First-principles data

* monoclinic cadmium zinc selenide (Cd3ZnSe4) [Pc]: PBE+D3 (remark: doubtful: it includes the strain energy of another functional's geometry) energy relative to the ordered P21 structure 2.762 meV/atom